Q: What does r2SCAN give for N substituting for B in LaMn2BSi2 [P4/mmm] (1 in 4) (remark: doubtful: the cells may be in different spin or electronic states, so their differences needn't come from the stated change)?
A: The lattice parameter a is 4.121 Å, the c-axis length is 5.503 Å, the average nearest-neighbor distance at the 4-coordinate dopant site is 2.025 Å and the atomic volume change ΔΩ/Ω<sub>0</sub> is 6.516 %.